Calculated properties

1. 4H-silicon carbide, complex of Mg incorporated on the Si sublattice and B incorporated on the Si sublattice, on the quasi-cubic site of Si and the quasi-cubic site of Si, net spin 1 μB at charge -2 and 0 μB at charge -3, in a metastable form at charge -3: HSE06 (remark: the pair isn't bound at some charges; such barriers missed their lab check, and real ones can be far lower) classical capture barrier from the configuration-coordinate curves (electron capture at charge -2) 0.18 eV, Marcus capture barrier (electron capture at charge -2) 0.21 eV, Marcus capture barrier (hole capture at charge -3) 1.73 eV
2. alpha-alumina (R3̄c), N incorporated on the O sublattice, net spin 0 μB at charge +1 and 1 μB at charge 0: HISS (remark: the spin is unsure; a lower electronic state was found; one vibration describes it poorly; from an extrapolated curve; such barriers missed their lab check, and real ones can be far lower) classical capture barrier from the configuration-coordinate curves (electron capture at charge +1) 0.27 eV
3. InGaZnO4 (P2/m), W on In's site next to interstitial O, with its cations ordered, on the In site with 6 O neighbours at a mean 2.19 Å, net spin 0 μB at charge +1 and 1 μB at charge 0, in a metastable form at charge +1: HSE06 (remark: such barriers missed their lab check, and real ones can be far lower) classical capture barrier from the configuration-coordinate curves (electron capture at charge +1) 0.13 eV, Marcus capture barrier (electron capture at charge +1) 0.13 eV, classical capture barrier from the configuration-coordinate curves (hole capture at charge 0) 0.92 eV, Marcus capture barrier (hole capture at charge 0) 0.78 eV
4. wurtzite aluminum nitride, Ti incorporated on the Al sublattice, net spin 1 μB at charge 0 and 2 μB at charge -1: HISS (remark: such barriers missed their lab check, and real ones can be far lower) classical capture barrier from the configuration-coordinate curves (electron capture at charge 0) 0.06 eV, Marcus capture barrier (electron capture at charge 0) 0.05 eV
5. carbon (C) (Fd3̄m), Ag on a lattice site, net spin 1 μB at charge +2 and 2 μB at charge +1: r2SCAN (remark: the spin is unsure; the carrier changes its orbital on the way; from an extrapolated curve; such barriers missed their lab check, and real ones can be far lower) classical capture barrier from the configuration-coordinate curves (hole capture at charge +1) 0.01 eV
6. β-gallium oxide (C2/m), complex of an O-site vacancy and C incorporated on the O sublattice, on the O site with 4 Ga neighbours at a mean 2.01 Å and the O site with 3 Ga neighbours at a mean 1.87 Å, net spin 0 μB at charge +2 and 1 μB at charge +1, in a metastable form at charge +1: DD-r²SCAN (remark: one charge is never the lowest (negative U); one vibration describes it poorly; the host also self-traps holes; such barriers missed their lab check, and real ones can be far lower) classical capture barrier from the configuration-coordinate curves (hole capture at charge +1) 1.11 eV
7. zircon (ZrSiO₄), Y incorporated on the Zr sublattice, net spin 2 μB at charge +1 and 1 μB at charge 0: DD-r²SCAN (remark: the carrier changes its orbital on the way; from an extrapolated curve; such barriers missed their lab check, and real ones can be far lower) classical capture barrier from the configuration-coordinate curves (hole capture at charge 0) 0.06 eV, Marcus capture barrier (hole capture at charge 0) 0.07 eV
8. hexagonal gallium nitride, complex of interstitial N and As incorporated on the N sublattice, net spin 0 μB at charge +3 and 1 μB at charge +2: r2SCAN (remark: it has rearranged away from the named sites; one charge is never the lowest (negative U); one vibration describes it poorly; such barriers missed their lab check, and real ones can be far lower) classical capture barrier from the configuration-coordinate curves (hole capture at charge +2) 0.20 eV
9. zinc-blende ZnSe (F-43m), interstitial H, net spin 0 μB at charge +1 and 1 μB at charge 0: HISS (remark: a lower electronic state was found; one charge is never the lowest (negative U); one vibration describes it poorly; such barriers missed their lab check, and real ones can be far lower) classical capture barrier from the configuration-coordinate curves (electron capture at charge +1) 0.34 eV, classical capture barrier from the configuration-coordinate curves (hole capture at charge 0) 0.17 eV
10. bixbyite indium oxide, complex of interstitial O and an interstitial H atom, net spin 1 μB at charge 0 and 0 μB at charge -1: HISS (remark: one charge is never the lowest (negative U); such barriers missed their lab check, and real ones can be far lower) classical capture barrier from the configuration-coordinate curves (electron capture at charge 0) 0.00 eV, Marcus capture barrier (electron capture at charge 0) 0.00 eV
11. B4 zinc oxide, complex of an O-site vacancy and Ag incorporated on the Zn sublattice, net spin 1 μB at charge 0 and 0 μB at charge -1: HSE06 (remark: one charge is never the lowest (negative U); such barriers missed their lab check, and real ones can be far lower) classical capture barrier from the configuration-coordinate curves (electron capture at charge 0) 0.00 eV, Marcus capture barrier (electron capture at charge 0) 0.01 eV, Marcus capture barrier (hole capture at charge -1) 0.23 eV
12. diamond cubic Si (Fd-3m), Al on Si's site next to Ga on Si's site, net spin 1 μB at charge -1 and 0 μB at charge -2: HSE06 (remark: the pair isn't bound at some charges; from an extrapolated curve; such barriers missed their lab check, and real ones can be far lower) classical capture barrier from the configuration-coordinate curves (hole capture at charge -2) 1.52 eV
13. monoclinic hafnium oxide (P2₁/c), complex of an O-site vacancy and Ti incorporated on the Hf sublattice, on the O site with 3 Hf neighbours at a mean 2.08 Å, net spin 2 μB at charge 0 and 1 μB at charge -1, in a metastable form at charge -1: HSE06 (remark: such barriers missed their lab check, and real ones can be far lower) classical capture barrier from the configuration-coordinate curves (electron capture at charge 0) 0.03 eV, Marcus capture barrier (electron capture at charge 0) 0.01 eV
14. rutile TiO2 (P42/mnm), Hg on Ti's site, net spin 1 μB at charge -1 and 0 μB at charge -2: r2SCAN (remark: one charge is never the lowest (negative U); depends on the cell's size; such barriers missed their lab check, and real ones can be far lower) classical capture barrier from the configuration-coordinate curves (electron capture at charge -1) 0.46 eV
15. tetragonal strontium titanate (I4/mcm), Hg incorporated on the Ti sublattice, net spin 1 μB at charge -1 and 0 μB at charge -2: HSE06 (remark: one charge is never the lowest (negative U); the carrier changes its orbital on the way; depends on the cell's size; may include a distortion of the host itself; such barriers missed their lab check, and real ones can be far lower) classical capture barrier from the configuration-coordinate curves (electron capture at charge -1) 0.41 eV, Marcus capture barrier (electron capture at charge -1) 0.45 eV, Marcus capture barrier (hole capture at charge -2) 0.00 eV
16. magnesium oxide (MgO) (Fm3̄m), Ag incorporated on the Mg sublattice, net spin 2 μB at charge +1 and 1 μB at charge 0: HISS (remark: such barriers missed their lab check, and real ones can be far lower) classical capture barrier from the configuration-coordinate curves (hole capture at charge 0) 0.18 eV, Marcus capture barrier (hole capture at charge 0) 0.12 eV
17. zinc blende cadmium telluride (F4̄3m), Au incorporated on the Cd sublattice, net spin 1 μB at charge 0 and 0 μB at charge -1: r2SCAN (remark: from an extrapolated curve; such barriers missed their lab check, and real ones can be far lower) classical capture barrier from the configuration-coordinate curves (hole capture at charge -1) 0.11 eV
18. rhombohedral LaAlO3 (R-3c), Cu on Al's site, net spin 1 μB at charge +1 and 2 μB at charge 0: DD-r²SCAN (remark: from an extrapolated curve; such barriers missed their lab check, and real ones can be far lower) classical capture barrier from the configuration-coordinate curves (hole capture at charge 0) 0.04 eV, Marcus capture barrier (hole capture at charge 0) 0.06 eV
19. beta-silicon nitride, complex of a N-site vacancy and B incorporated on the Si sublattice, on the N site with 3 Si neighbours at a mean 1.73 Å, net spin 0 μB at charge 0 and 1 μB at charge -1: DD-r²SCAN (remark: one charge is never the lowest (negative U); from an extrapolated curve; such barriers missed their lab check, and real ones can be far lower) classical capture barrier from the configuration-coordinate curves (electron capture at charge 0) 0.17 eV
20. monoclinic zirconia, Zn incorporated on the Zr sublattice, net spin 2 μB at charge +2 and 1 μB at charge +1: HSE06 (remark: the same atoms are lower as another defect; one charge is never the lowest (negative U); the host also self-traps holes; from an extrapolated curve; such barriers missed their lab check, and real ones can be far lower) classical capture barrier from the configuration-coordinate curves (hole capture at charge +1) 0.07 eV, Marcus capture barrier (hole capture at charge +1) 0.07 eV
21. CaF2 (Fm-3m), La on Ca's site, net spin 1 μB at charge 0 and 0 μB at charge -1, in a metastable form at charge 0: r2SCAN (remark: such barriers missed their lab check, and real ones can be far lower) classical capture barrier from the configuration-coordinate curves (electron capture at charge 0) 0.04 eV, Marcus capture barrier (electron capture at charge 0) 0.04 eV
22. zinc-blende GaP (F-43m), Rh on Ga's site, net spin 0 μB at charge +2 and 1 μB at charge +1: HSE06 (remark: such barriers missed their lab check, and real ones can be far lower) classical capture barrier from the configuration-coordinate curves (hole capture at charge +1) 0.02 eV, Marcus capture barrier (hole capture at charge +1) 0.02 eV
23. zinc blende ZnS (F4̄3m), N incorporated on the S sublattice, net spin 1 μB at charge 0 and 0 μB at charge -1: DD-r²SCAN (remark: one vibration describes it poorly; from an extrapolated curve; such barriers missed their lab check, and real ones can be far lower) classical capture barrier from the configuration-coordinate curves (hole capture at charge -1) 0.00 eV
24. α-quartz silica, complex of Zr incorporated on the Si sublattice and S incorporated on the O sublattice, net spin 1 μB at charge +3 and 0 μB at charge +2, in a metastable form at charge +3: HSE06 (remark: it has rearranged away from the named sites; an unsure charge correction; such barriers missed their lab check, and real ones can be far lower) classical capture barrier from the configuration-coordinate curves (hole capture at charge +2) 0.31 eV, Marcus capture barrier (hole capture at charge +2) 0.30 eV
25. HfZrO4 (Pc), Sc on Hf's site next to interstitial H, net spin 0 μB at charge 0 and 1 μB at charge -1: HISS (remark: one charge is never the lowest (negative U); from an extrapolated curve; such barriers missed their lab check, and real ones can be far lower) classical capture barrier from the configuration-coordinate curves (electron capture at charge 0) 0.12 eV, Marcus capture barrier (electron capture at charge 0) 0.13 eV
26. zinc-blende GaAs (F-43m), Mg on Ga's site next to interstitial H, net spin 1 μB at charge -1 and 0 μB at charge -2, in a metastable form at charge -1: HISS (remark: one charge is never the lowest (negative U); the pair isn't bound at some charges; from an extrapolated curve; such barriers missed their lab check, and real ones can be far lower) classical capture barrier from the configuration-coordinate curves (electron capture at charge -1) 0.47 eV, Marcus capture barrier (electron capture at charge -1) 0.86 eV, classical capture barrier from the configuration-coordinate curves (hole capture at charge -2) 0.14 eV, Marcus capture barrier (hole capture at charge -2) 0.03 eV
27. cubic yttrium oxide (Ia3̄), Zn incorporated on the Y sublattice, on the Y site with 6 O neighbours at a mean 2.28 Å, net spin 3 μB at charge +2 and 2 μB at charge +1, in a metastable form at charge +2: HSE06 (remark: the same atoms are lower as another defect; the carrier changes its orbital on the way; the host also self-traps holes; from an extrapolated curve; such barriers missed their lab check, and real ones can be far lower) classical capture barrier from the configuration-coordinate curves (hole capture at charge +1) 0.24 eV